Formula & Symmetry & Case & Functional & Remark & Result \\
\hline
Nb3S4 & P-3m1 & - & HSE03 & - & density of states within about 0.2 eV of the Fermi level 0.247 states/eV per atom \\
MoSi3C4 & P1 & neutral C vacancy (site 1 of 4), 32-atom cell & GFN1-xTB (tight binding) & doubtful: the cells may differ in a second way, such as a distortion that only some of them made, so their differences needn't come from the stated change & density of states within about 0.4 eV of the Fermi level 0.233 states/eV per atom \\
orthorhombic CrIn$_2$Se$_4$ & #74 & In$_\text{Cr}^{×}$ defect, 28-atom cell & r2SCAN+rVV10 & - & density of states within about 0.4 eV of the Fermi level 0.312 states/eV per atom; spin polarisation near the Fermi level 29.98 %; net spin moment of the cell 11.41 μB; largest spin moment on one atom 3.602 μB \\
(110)-oriented chalcopyrite AgInSe$_2$ surface & - & 4.3 Å film & r2SCAN meta-GGA & - & surface energy 0.31 J/m² \\
HfSbTe & Immm & (100) surface, 5.8 Å film & AM05 & doubtful & density of states within about 0.2 eV of the Fermi level 0.432 states/eV per atom \\
triclinic NaTeAsO$_5$ & #2 & - & r2SCAN meta-GGA & doubtful & hole mass (harmonic mean over directions) 1.869 m_e \\
trigonal Sc$_3$MnAl$_3$Si$_2$ & #157 & - & r2SCAN+rVV10 & not the ground state & density of states within about 0.4 eV of the Fermi level 0.472 states/eV per atom; spin polarisation near the Fermi level -34.87 %; largest spin moment on one atom 2.643 μB \\
tetragonal Pd$_{12}$In$_3$Sb & #123 & V$_\text{Pd}^{×}$ defect (site 1 of 5), 32-atom cell & r2SCAN meta-GGA & - & mean outward shift of the defect site's first shell of neighbours -0.029 Å; largest shift of a host atom 0.049 Å \\
tetragonal SrCu$_3$O$_4$ & #123 & - & HSE12s & - & largest spin moment on one atom 0.817 μB \\
monoclinic Y$_6$TaNbO$_{14}$ & #12 & - & HSE06 hybrid DFT & - & calculated widest gap near the Fermi level 4.699 eV; calculated gap between filled and empty levels 4.699 eV \\
NaPSe3 & C2/m & (010) surface, 15.3 Å film & optB88-vdW & - & electron affinity 3.23 eV \\
rhombohedral Mg$_6$S$_5$Se & #146 & - & DFT (PBEsol) & - & formation energy -1.39 eV per atom \\
cubic ThRhSb & #216 & - & HSE06 hybrid DFT & - & calculated smallest direct gap 1.692 eV \\
Ba$_4$Ag$_2$N & - & (010)-oriented slab, about 12 Å thick (on the ordered crystal's own axes), with Ca for the outermost Ba & HISS & - & work function 2.51 eV \\
Ti3Al & P63/mmc & neutral N interstitial, 24-atom cell, Al-rich & r2SCAN meta-GGA & - & formation energy -4.05 eV \\
trigonal Nb$_6$InS$_8$ & #143 & - & DFT (PBEsol) & - & density of states within about 0.4 eV of the Fermi level 0.332 states/eV per atom \\
(001)-oriented tetragonal WIr$_8$ surface & #139 & 5.8 Å film & PET-MAD-S 1.6 (machine-learned potential) & - & surface energy 3.24 J/m² \\
trigonal Ba$_2$Ag & #164 & - & TM & doubtful & mean Fermi velocity 3.027 10⁵ m/s \\
hexagonal TiS$_2$ & #186 & ultrathin sheet, 5 layers & DFT-LDA & doubtful & work function 5.99 eV \\
Hf4Zr2TiN7 & R3m & - & SCAN & - & density of states within about 0.4 eV of the Fermi level 0.322 states/eV per atom \\
monoclinic B$_6$P$_5$As & #8 & As$_\text{i}^{×}$ defect, 24-atom cell & r2SCAN meta-GGA & - & largest shift of a host atom 1.207 Å \\
(110)-oriented tetragonal FePd$_2$Zn surface & #123 & 7.8 Å film & HSE12s & doubtful: it includes the strain energy of another functional's geometry & surface energy 1.35 J/m² \\
triclinic Ag$_5$In$_2$Sn$_2$ & #2 & - & SevenNet-l3i5 (machine-learned potential) & doubtful: it relaxed to a cell whose proportions differ from the given one's by over 8% & shear modulus (Hill average) 5.13 GPa; Young's modulus (Hill average) 14.93 GPa; Poisson's ratio (Hill average) 0.457; longitudinal speed of sound in a polycrystal 2.736 km/s; transverse speed of sound in a polycrystal 0.773 km/s; elastic Debye temperature 94.18 K \\
SrMgZn & - & (001)-oriented slab, about 8 Å thick (on the ordered crystal's own axes), with Eu for the outermost Sr & HSE06 hybrid DFT & - & calculated band gap 0.00 eV \\